Simulation summary

Within PBEsol on HSE06 geometries, a Ti–O defect pair (Ti_{In}–O_{i}) in bixbyite diindium trioxide (charge +2, spin 1/2, on the In site with 6 O at a mean 2.19 Å, about C1 symmetry, nucleus: In with 6 O at 2.13 to 2.24 Å, 4.94 Å from the atom with the most spin) (remark: the isotropic part lacks core polarization) is found to have a Fermi contact hyperfine parameter a of ¹¹⁵In of -11.1 MHz and a ¹¹⁵In anisotropic HF coupling A_aniso (A∥ = A_iso + 2A_aniso) of 0.82 MHz.